Simulation summary

MgZnSiO4 (space group No. 12), -2% uniaxial strain along [010] / GGA-PBE / calculated smallest direct gap: 3.164 eV
scandium phosphate (space group No. 82) / HSEsol / calculated smallest direct gap: 6.808 eV
CdBr2, sheet / HSE / calculated smallest direct gap: 4.643 eV
InGa3Al2Sb6 (space group No. 8) / GGA-PBEsol (remark: doubtful: the gap is so narrow that the bands may be crossed or inverted) / calculated smallest direct gap: 0.103 eV
cubic perovskite CsCaF3 (space group Pm-3m), +2% biaxial strain in the (001) plane / HSE06@PBE / calculated smallest direct gap: 8.844 eV
BaBiO2Br (space group No. 107), -1% uniaxial strain along [110] / GGA-PBE / calculated smallest direct gap: 2.333 eV
PZT 50/50 (space group No. 25), -0.8% biaxial strain in the (001) plane / WC / calculated smallest direct gap: 2.270 eV
HfZr2TiO8 (space group No. 25), at 3 GPa / LDA / calculated smallest direct gap: 1.805 eV
β-gallium nitride / GGA-PBEsol / calculated smallest direct gap: 1.890 eV; vs measured: band gap 3.27 eV (sphalerite)
half-Heusler TiNiSi, +1.6% uniaxial strain along [111] / mBJ / calculated smallest direct gap: 1.172 eV
KLaHf2O6 (space group No. 121), +3% uniaxial strain along [001] / HSE06@PBE / calculated smallest direct gap: 6.148 eV
InAlN2 (space group No. 33), +2% uniaxial strain along [010] / HSE / calculated smallest direct gap: 2.709 eV; vs measured: Al0.5In0.5N (alloy, wurtzite, P63mc): optical gap 2.56 eV (film, sputtered on sapphire, degenerate n-type 10^20-10^21 cm-3, Burstein-Moss shifted)
FeAsS (space group P21/c), +6.75% shear strain between [100] and [010] / GW (G₀W₀@PBE) / calculated smallest direct gap: 1.054 eV; vs measured: unstrained FeAsS (P21/c): band gap 0.78 eV
CSiO4 (space group No. 216) / GGA-PBEsol / calculated smallest direct gap: 5.865 eV
CaCd2Sb2 (space group No. 164) / B3LYP (remark: doubtful: the step to a band edge, which was taken from another method's bands, may not hold here) / calculated smallest direct gap: 1.166 eV
ScAlN2 (space group No. 156) / GW (G₀W₀@PBE) / calculated smallest direct gap: 4.306 eV